α-cristobalite SiO2(101) with 4.9 single silanols per nm², band of the Si-O stretch of OH bonded to Si (mixed with the motion of the slab's own bonds; 3 modes per cell) at the reacting site after the step O-HfCl3* + O → O-HfOCl2* + Cl (earlier: HfCl4 binds at O-H and loses Cl as HCl), 1.6 nm² cell; r²SCAN+rVV10 (remark: not checked against measurements; the product may have lower forms); infrared intensity (per cell, field normal to the surface): 12 km/mol